monoclinic KNiO2 [C2/m, No. 12] / r2SCAN+U (remark: the magnetic order is undecided) / magnetic energy difference ΔE = E_other − EFM (lowest-energy other order): 0.0 meV per magnetic atom
rhombohedral Bi3O3S(11-26) slab [R-3, No. 148] / r2SCAN / surface energy σ: 0.27 J/m2